First-principles data

Compound & Case & Functional & Remark & Adsorption energy E$_{ads}$ before reaction (negative = exothermic) [eV] & Relative energy of the product (separated reactants = 0) [eV] \\
\hline
Si(100)(2×1) with two F atoms per dimer (one on each Si) & etch step Br2(g) → Br (on a further Si) + Br (on a further Si), with the surface's Si-Si parted (the first reaction of Br2 near the Si-Si back bond of (*Si)SiF3; once the site has reacted with 2 F2), cell area 1.18 nm² & HSE06-D3(BJ)//r2SCAN+rVV10 & not checked against measurements & -0.27 & -2.76 \\